Cu$_3$AuBe$_2$ in C222$_1$, no. 20
functional: DFT (r2SCAN)
ΔH$_f$: -0.07 eV per atom

CaDyV2O6 in P1
functional: r2SCAN+U
remark: 4f moments left out
total magnetic moment per atom: 0.30 μ_B/atom

Cs3MoF6 in P21/c
functional: DFT-PBE
cell volume per atom: 23.3 A^3/atom

cubic CaZrF$_6$
functional: DFT (r2SCAN)
total magnetic moment per atom: 0.00 μ_B/atom